Computed values

- wurtzite BeO (P63mc), B on Be's site next to a vacancy of Be, in its lowest form at each charge: DD-r2SCAN (remark: not checked against measurements) ΔV_rel (q = +1, EF = EV) 0.5 Å3, relaxation volume of the defect with charge +1, electron chemical potential at the CBM 8.6 Å3, dE_f/dε_∥ ((001) biaxial strain, tension positive, charge state +1, EF = E_VBM) 51 meV/%, strain derivative of the defect formation energy for uniaxial stress along [100] (tensile strain positive), charge state +1, EF at the VBM, minimum over defect orientations -6 meV/%, max ∂E_form/∂ε for [100] uniaxial stress, tension positive, maximum taken over orientations, charge state q = +1, εF = VBM 39 meV/%
- MgO (Fm-3m), F on O's site next to Sc on Mg's site, in its lowest form at each charge: DFT-r2SCAN (remark: the pair may not be bound; not checked against measurements) ΔV_rel (q = +2, EF = EV) 8.6 Å3, relaxation volume of the defect with charge +2, electron chemical potential at the CBM 28.2 Å3, dE_f/dε_∥ ((001) biaxial strain, tension positive, charge state +2, EF = E_VBM) -124 meV/%, dE^f/dε under [110] uniaxial tension, charge state +2, EF = EV -59 meV/%
- diamond-cubic Ge, rhodium on a lattice site, most favourable atomic arrangement for each defect charge: DD-r2SCAN ΔV_rel (q = +1, EF = EV) -3.4 Å3, relaxation volume of the defect with charge +1, electron chemical potential at the CBM 4.3 Å3, dE_f/dε_∥ ((001) biaxial strain, tension positive, charge state +1, EF = E_VBM) 21 meV/%, dE^f/dε under [110] uniaxial tension, charge state +1, EF = EV 10 meV/%
- 4H-SiC (P63mc), carbon-sulfur pair (C_Si–S_C), most favourable atomic arrangement for each defect charge: DFT-HSE06 (remark: not checked against measurements) Ω_rel at q = 0 1.4 Å3, strain derivative of the formation energy in charge state 0 under tensile biaxial strain in the (001) plane -100 meV/%, minimum ∂E_form/∂ε over orientations, uniaxial tension along [100] with lateral relaxation, charge state 0 -89 meV/%, strain sensitivity of the defect formation energy under [100] uniaxial tensile stress, signed maximum over orientations (q = 0) 59 meV/%
- β-Si3N4, magnesium-phosphorus pair (Mg_Si–P_Si), most favourable atomic arrangement for each defect charge: DFT-HSE06 (remark: not checked against measurements) Ω_rel at q = 0 6.4 Å3
- monoclinic HfO2 (P21/c), aluminum-tungsten pair (Al_Hf–W_Hf), most favourable atomic arrangement for each defect charge: DD-r2SCAN (remark: not checked against measurements) Ω_rel at q = 0 -9.0 Å3
- Ti2N (P42/mnm), iodine hopping between interstitial positions, I at the maximum of the energy profile for [001] diffusion, with 6 Ti and 6 N as neighbors: DFT-r2SCAN (remark: rough, from a coarse k-mesh) relaxation volume ΔV_rel 22.3 Å3
- β-Ga2O3, zirconium-oxygen pair (Zr_Ga–O_i), most favourable atomic arrangement for each defect charge: DD-r2SCAN (remark: not checked against measurements) ΔV_rel (q = -1, EF = EV) 18.7 Å3, relaxation volume of the defect with charge -1, electron chemical potential at the CBM 11.5 Å3, dE_f/dε_∥ ((001) biaxial strain, tension positive, charge state -1, EF = E_VBM) -340 meV/%, dE^f/dε under [100] uniaxial tension, charge state -1, EF = EV -61 meV/%
- Ru2Al3 (I4/mmm), boron trapped by the ruthenium vacancy, B coordination: 4 Ru + 1 Al, one Al atom shifted from Al site to Ru site: DFT-r2SCAN (remark: rough, from a coarse k-mesh) relaxation volume ΔV_rel 0.3 Å3
- RuO2 (P42/mnm), interstitial Cl, most stable site, Cl takes a site of O and pushes that atom out, Cl next to 3 Ru and 8 O, host O displaced off the lattice sites: DFT-r2SCAN (remark: run without spin, though r2SCAN would give the crystal moments; rough, from a coarse k-mesh) relaxation volume ΔV_rel 16.8 Å3
- wurtzite AlN (P63mc), germanium-zinc pair (Ge_Al–Zn_Al), most favourable atomic arrangement for each defect charge: DFT-r2SCAN (remark: not checked against measurements) Ω_rel at q = 0 4.1 Å3, strain derivative of the formation energy in charge state 0 under tensile biaxial strain in the (001) plane -62 meV/%, minimum ∂E_form/∂ε over orientations, uniaxial tension along [100] with lateral relaxation, charge state 0 -26 meV/%, strain sensitivity of the defect formation energy under [100] uniaxial tensile stress, signed maximum over orientations (q = 0) -19 meV/%
- ZrN (Fm-3m), bromine hopping between interstitial positions, in its equilibrium configuration Br kicks out a host N and occupies its site, at the rate-limiting transition state for 3D diffusion, Br coordinated by 4 N and 4 Zr, host N displaced off-lattice: DFT-r2SCAN (remark: rough, from a coarse k-mesh) relaxation volume ΔV_rel 33.4 Å3
- zircon-type HfSiO4, aluminum-boron pair (Al_Si–B_Si), most favourable atomic arrangement for each defect charge: DD-r2SCAN (remark: not checked against measurements) ΔV_rel (q = -1, EF = EV) -0.4 Å3, relaxation volume of the defect with charge -1, electron chemical potential at the CBM -4.3 Å3
- alpha-Al2O3 (R-3c), lanthanum-vacancy pair (La_Al–Vac_O), most favourable atomic arrangement for each defect charge: DD-r2SCAN (remark: not checked against measurements) Ω_rel at q = 0 14.3 Å3, strain derivative of the formation energy in charge state 0 under tensile biaxial strain in the (001) plane -523 meV/%, minimum ∂E_form/∂ε over orientations, uniaxial tension along [100] with lateral relaxation, charge state 0 -189 meV/%, strain sensitivity of the defect formation energy under [100] uniaxial tensile stress, signed maximum over orientations (q = 0) -180 meV/%
- wurtzite ZnO (P63mc), silver-nitrogen pair (Ag_Zn–N_O), most favourable atomic arrangement for each defect charge: DFT-r2SCAN (remark: not checked against measurements) ΔV_rel (q = +2, EF = EV) 22.4 Å3, relaxation volume of the defect with charge +2, electron chemical potential at the CBM 25.7 Å3, dE_f/dε_∥ ((001) biaxial strain, tension positive, charge state +2, EF = E_VBM) -278 meV/%, strain derivative of the defect formation energy for uniaxial stress along [100] (tensile strain positive), charge state +2, EF at the VBM, minimum over defect orientations -80 meV/%, max ∂E_form/∂ε for [100] uniaxial stress, tension positive, maximum taken over orientations, charge state q = +2, εF = VBM -60 meV/%
- HfZrO4 (Pc), W on Hf's site next to Y on Zr's site, an ordered alloy, in its lowest form at each charge: DFT-r2SCAN (remark: not checked against measurements) ΔV_rel (q = -1, EF = EV) 4.3 Å3, relaxation volume of the defect with charge -1, electron chemical potential at the CBM 2.3 Å3
- hexagonal GaN, magnesium-lithium pair (Mg_Ga–Li_i), most favourable atomic arrangement for each defect charge: DFT-HSE06 (remark: not checked against measurements) Ω_rel at q = 0 6.7 Å3, strain derivative of the formation energy in charge state 0 under tensile biaxial strain in the (001) plane -151 meV/%, minimum ∂E_form/∂ε over orientations, uniaxial tension along [100] with lateral relaxation, charge state 0 -56 meV/%, strain sensitivity of the defect formation energy under [100] uniaxial tensile stress, signed maximum over orientations (q = 0) -42 meV/%
- diamond cubic Si (Fd-3m), palladium-hydrogen pair (Pd_Si–H_i), most favourable atomic arrangement for each defect charge: DD-r2SCAN Ω_rel at q = 0 1.1 Å3, min. slope of formation energy vs. (001) biaxial tensile strain across orientational variants of the defect, charge 0 -94 meV/%, biaxial strain coefficient of the defect formation energy ((001) plane, tensile positive), highest value over all orientations, charge state 0 55 meV/%, minimum ∂E_form/∂ε over orientations, uniaxial tension along [110] with lateral relaxation, charge state 0 -98 meV/%, strain sensitivity of the defect formation energy under [110] uniaxial tensile stress, signed maximum over orientations (q = 0) 70 meV/%
- bcc Nb, indium–vacancy pair (In_Nb–Vac_Nb), at the global minimum of its migration energy profile: DFT-r2SCAN (remark: a rival form or path lies close; the same calculation in PBEsol missed its lab check) relaxation volume ΔV_rel -4.8 Å3
- zinc-blende GaSb (F-43m), beryllium-hydrogen pair (Be_Ga–H_i), most favourable atomic arrangement for each defect charge: DD-r2SCAN (remark: not checked against measurements) Ω_rel at q = 0 -1.5 Å3, strain derivative of the formation energy in charge state 0 under tensile biaxial strain in the (001) plane 6 meV/%, minimum ∂E_form/∂ε over orientations, uniaxial tension along [110] with lateral relaxation, charge state 0 -4 meV/%, strain sensitivity of the defect formation energy under [110] uniaxial tensile stress, signed maximum over orientations (q = 0) 10 meV/%
- zinc-blende GaAs, silver incorporated on the gallium sublattice, most favourable atomic arrangement for each defect charge: DFT-HSE06 ΔV_rel (q = -2, EF = EV) 7.4 Å3, relaxation volume of the defect with charge -2, electron chemical potential at the CBM -30.1 Å3, dE_f/dε_∥ ((001) biaxial strain, tension positive, charge state -2, EF = E_VBM) -38 meV/%, dE^f/dε under [110] uniaxial tension, charge state -2, EF = EV -19 meV/%
- monoclinic ZrO2, nitrogen-scandium pair (N_O–Sc_Zr), most favourable atomic arrangement for each defect charge: DFT-HSE06 (remark: the pair may not be bound; not checked against measurements) ΔV_rel (q = -2, EF = EV) 2.6 Å3, relaxation volume of the defect with charge -2, electron chemical potential at the CBM 3.8 Å3, dE_f/dε_∥ ((001) biaxial strain, tension positive, charge state -2, EF = E_VBM) -119 meV/%, dE^f/dε under [100] uniaxial tension, charge state -2, EF = EV -91 meV/%
- Ta (P42/mnm), vacancy-trapped helium, minimum-energy V_Ta site, He neighbors: 2 Ta: DFT-r2SCAN (remark: rough, from a coarse k-mesh) relaxation volume ΔV_rel -5.2 Å3
- cubic diamond (C), oxygen–vacancy pair (O_C–Vac_C), most favourable atomic arrangement for each defect charge: DD-r2SCAN Ω_rel at q = 0 0.5 Å3, strain derivative of the formation energy in charge state 0 under tensile biaxial strain in the (001) plane -26 meV/%, minimum ∂E_form/∂ε over orientations, uniaxial tension along [110] with lateral relaxation, charge state 0 -40 meV/%, strain sensitivity of the defect formation energy under [110] uniaxial tensile stress, signed maximum over orientations (q = 0) 14 meV/%